K2CrNp2S6 (C2/m)
functional: HSE
calculated least direct gap: 1.46 eV

MnRhAl$_2$ (P4/mmm)
functional: r²SCAN
interband ε2 (3 eV): 13
interband ε2 (5 eV): 7.9